First-principles data

| formula | space group | theory | result |
|---|---|---|---|
| Cs2 F5 K1 O1 Rh1 | I4mm | r²SCAN | Rh–O nearest-neighbor distance 1.83 Å; Rh–F nearest-neighbor distance 1.98 Å; K–F nearest-neighbor distance 2.56 Å; Cs–F nearest-neighbor distance 3.22 Å |
| Ti3MoIn2 intermetallic | Cmmm | r²SCAN | Ti–Mo nearest-neighbor distance 2.68 Å; Ti–In nearest-neighbor distance 2.82 Å |
| SrPd2In4 intermetallic | Pnma | r²SCAN | Pd–In nearest-neighbor distance 2.75 Å; Sr–In nearest-neighbor distance 3.30 Å |
| U3Cu3Sn4 intermetallic | I-43d | r²SCAN | Cu–Sn nearest-neighbor distance 2.68 Å; U–Cu nearest-neighbor distance 2.94 Å |
| Bi2HgIrO8 | Cmmm | r²SCAN | Ir–O nearest-neighbor distance 1.92 Å; Hg–O nearest-neighbor distance 2.09 Å; Bi–O nearest-neighbor distance 2.20 Å |
| rubidium tin telluride (Rb2SnTe3) | P-1 | r2SCAN+rVV10 | Sn–Te nearest-neighbor distance 2.70 Å; Rb–Te nearest-neighbor distance 3.66 Å |
| Gd3NbO7 | Pc | r²SCAN | Nb–O nearest-neighbor distance 1.89 Å; Gd–O nearest-neighbor distance 2.17 Å |
| FePd | P4/nmm | r²SCAN | nearest-neighbour Fe–Fe distance 2.53 Å; Fe–Pd nearest-neighbor distance 2.57 Å |
| potassium promethium zirconium sulfide (K2Pm2ZrS6) | C2/m | r2SCAN+rVV10 | Zr–S nearest-neighbor distance 2.59 Å; Pm–S nearest-neighbor distance 2.80 Å; K–S nearest-neighbor distance 3.16 Å |
| calcium palladium silicide (Ca2PdSi3) | Fmmm | r²SCAN | nearest-neighbour Si–Si distance 2.35 Å; Pd–Si nearest-neighbor distance 2.37 Å; Ca–Pd nearest-neighbor distance 3.18 Å |
| Y2V2Co15 | R-3m | r²SCAN | nearest-neighbour V–V distance 2.25 Å; nearest-neighbour Co–Co distance 2.38 Å; Y–Co nearest-neighbor distance 2.94 Å |
| magnesium platinum silicide (MgPt3Si) | Cm | r²SCAN | Pt–Si nearest-neighbor distance 2.32 Å; Mg–Pt nearest-neighbor distance 2.77 Å |
| BaSr4Pd | C2/m | r²SCAN | nearest-neighbour Pd–Pd distance 2.81 Å; Sr–Pd nearest-neighbor distance 3.04 Å; Ba–Sr nearest-neighbor distance 4.22 Å |
| Sc2Ni7 intermetallic | P6_3/mmc | r²SCAN | nearest-neighbour Ni–Ni distance 2.36 Å; Sc–Ni nearest-neighbor distance 2.70 Å |
| La6RuIr2Au intermetallic | R3 | r²SCAN | La–Ru nearest-neighbor distance 2.83 Å; La–Ir nearest-neighbor distance 2.91 Å; La–Au nearest-neighbor distance 3.09 Å |
| Sr2TiTaO6 | P-1 | r2SCAN+U | Ta–O nearest-neighbor distance 1.98 Å; Ti–O nearest-neighbor distance 2.00 Å; Sr–O nearest-neighbor distance 2.58 Å |
| lutetium cobalt phosphide (Lu2Co12P7) | P-6 | r²SCAN | Co–P nearest-neighbor distance 2.11 Å; Lu–P nearest-neighbor distance 2.77 Å |
| potassium zinc chromium telluride (KZnCrTe3) | P2_1/m | r2SCAN+rVV10 | Zn–Te nearest-neighbor distance 2.58 Å; Cr–Te nearest-neighbor distance 2.72 Å; K–Te nearest-neighbor distance 3.49 Å |
| Y6MgCu2 intermetallic | Immm | r²SCAN | nearest-neighbour Cu–Cu distance 2.46 Å; Y–Cu nearest-neighbor distance 2.80 Å; Y–Mg nearest-neighbor distance 3.12 Å |
| Ca3Mg2Ag3 intermetallic | P6_3/mcm | r²SCAN | Ca–Ag nearest-neighbor distance 2.91 Å; nearest-neighbour Mg–Mg distance 3.01 Å |
| CoIrBi6 intermetallic | C2/m | r2SCAN+rVV10 | Co–Bi nearest-neighbor distance 2.61 Å; Ir–Bi nearest-neighbor distance 2.69 Å |
| IrCuZn intermetallic | C2/m | r²SCAN | nearest-neighbour Ir–Ir distance 2.57 Å; nearest-neighbour Cu–Cu distance 2.59 Å; Cu–Zn nearest-neighbor distance 2.60 Å |
| Y3AgAl3 intermetallic | C2/m | r²SCAN | Ag–Al nearest-neighbor distance 2.60 Å; nearest-neighbour Al–Al distance 2.61 Å; Y–Al nearest-neighbor distance 3.09 Å |
| BaLa4In5 intermetallic | P4/mmm | r²SCAN | La–In nearest-neighbor distance 3.38 Å; Ba–In nearest-neighbor distance 3.70 Å |